Computed values

tetragonal MgHg₂S₂Se (space group #107) by PET-OMAD-S (machine-learned potential) → lowest zone-center optical phonon frequency (negative if imaginary) 32.52 cm⁻¹
trigonal TaMo₂Si₃C₆ (space group #156) by MACE-MPA-0 (machine-learned potential) → lowest zone-center optical phonon frequency (negative if imaginary) -98.22 cm⁻¹
L12 TiPd3 (space group Pm-3m), +2.4% biaxial strain in the (111) plane by r2SCAN → lowest zone-center optical phonon frequency (negative if imaginary) 108.2 cm⁻¹
orthorhombic IrPd₅Ni₆ (space group #25) by MACE-MPA-0 (machine-learned potential) → lowest zone-center optical phonon frequency (negative if imaginary) 39.05 cm⁻¹
tetragonal Hf₅IrIn₄ (space group #123) by PET-OMat-S (machine-learned potential) → lowest zone-center optical phonon frequency (negative if imaginary) 34.23 cm⁻¹
hexagonal InCuAl₂O₄ (space group #187), uniaxially strained by -2.25% along [112̄0], zero transverse strain by PET-MAD-S 1.6 (machine-learned potential) → lowest zone-center optical phonon frequency (negative if imaginary) 63.63 cm⁻¹
orthorhombic CsTlCu₂F₄ (space group #23) by PET-MAD-S 1.6+D3(BJ) (machine-learned potential) → lowest zone-center optical phonon frequency (negative if imaginary) 29.11 cm⁻¹
monoclinic PbCd₂S₃ (space group #15) by PET-OMAD-S (machine-learned potential) → lowest zone-center optical phonon frequency (negative if imaginary) 49.21 cm⁻¹
monoclinic La₄WAs₂Te (space group #10) by PBEsol → lowest zone-center optical phonon frequency (negative if imaginary) -25.81 cm⁻¹
trigonal FeCo₉Ni₂ (space group #156) by EAM (force field) → lowest zone-center optical phonon frequency (negative if imaginary) 33.75 cm⁻¹
cubic CH₄ (space group #217), pressure: 1 GPa by LDA (remark: doubtful: the pseudopotential, basis or grid may have caused an error) → lowest zone-center optical phonon frequency (negative if imaginary) 256.6 cm⁻¹
ZrNbVN3 (space group Imm2) by MACE-MPA-0 (machine-learned potential) → lowest zone-center optical phonon frequency (negative if imaginary) -81.62 cm⁻¹
cubic LiMn₃C (space group #221) by PBEsol → lowest zone-center optical phonon frequency (negative if imaginary) 142.1 cm⁻¹
Cd4Hg3S6Se (space group R3m) by PET-MAD-S 1.6 (machine-learned potential) → lowest zone-center optical phonon frequency (negative if imaginary) 14.91 cm⁻¹
hexagonal RePt₃ (space group #194) by r2SCAN → lowest zone-center optical phonon frequency (negative if imaginary) 63.47 cm⁻¹
tetragonal V₅Pt₃ (space group #115) by PET-MAD-S 1.6 (machine-learned potential) → lowest zone-center optical phonon frequency (negative if imaginary) 64.85 cm⁻¹
orthorhombic Ta₄ReWTiMn (space group #25) by PET-OMat-S (machine-learned potential) → lowest zone-center optical phonon frequency (negative if imaginary) 56.74 cm⁻¹
tetragonal Ge₇Si (space group #115) by r2SCAN → lowest zone-center optical phonon frequency (negative if imaginary) 80.44 cm⁻¹
monoclinic MgHgS₂ (space group #8) by PET-OMat-S (machine-learned potential) → lowest zone-center optical phonon frequency (negative if imaginary) 26.13 cm⁻¹
trigonal Sr₂BO₃Br (space group #150) by PBEsol → lowest zone-center optical phonon frequency (negative if imaginary) 16.67 cm⁻¹, one-third of the trace of the high-frequency dielectric tensor 2.888, directionally averaged long-wavelength refractive index 1.700, ne − no -0.040
tetragonal Cs₂HI (space group #127), -0.5% equibiaxial strain in (001) by PET-OMAD-S+D3(BJ) (machine-learned potential) → lowest zone-center optical phonon frequency (negative if imaginary) -33.17 cm⁻¹
tetragonal Rh₈Ge (space group #139) by PET-OMat-S (machine-learned potential) → lowest zone-center optical phonon frequency (negative if imaginary) 108.9 cm⁻¹
Li2CdSiTe4 (space group I-42m) by PET-MAD-S 1.6 (machine-learned potential) → lowest zone-center optical phonon frequency (negative if imaginary) 47.48 cm⁻¹
C5H8NO3PS (space group P21/c), at 3 GPa by r2SCAN+D3(BJ) → lowest zone-center optical phonon frequency (negative if imaginary) 61.69 cm⁻¹
Ti2FeCo (space group P4/mmm) by PBEsol → lowest zone-center optical phonon frequency (negative if imaginary) 159.1 cm⁻¹
orthorhombic SrCa₃Co₂Ag₂N₂ (space group #69) by HSE06 → lowest zone-center optical phonon frequency (negative if imaginary) 26.85 cm⁻¹
monoclinic C₁₆H₆N₄O₄ (space group #4), pressure: 1.5 GPa by PET-OMAD-S+D3(BJ) (machine-learned potential) → lowest zone-center optical phonon frequency (negative if imaginary) 31.71 cm⁻¹
tetragonal TaPt₂Ni (space group #139) by HSE06 → lowest zone-center optical phonon frequency (negative if imaginary) 119.4 cm⁻¹
tetragonal Ga₄Fe₄C (space group #139) by MACE-MPA-0 (machine-learned potential) → lowest zone-center optical phonon frequency (negative if imaginary) -64.86 cm⁻¹
hexagonal InNi₅ (space group #189) by SevenNet-0 (machine-learned potential) → lowest zone-center optical phonon frequency (negative if imaginary) 124.0 cm⁻¹
tetragonal BaVCoP₂ (space group #119) by MACE-MPA-0 (machine-learned potential) → lowest zone-center optical phonon frequency (negative if imaginary) 97.45 cm⁻¹
W2GaC (space group R-3m) by HSE12s → lowest zone-center optical phonon frequency (negative if imaginary) 62.56 cm⁻¹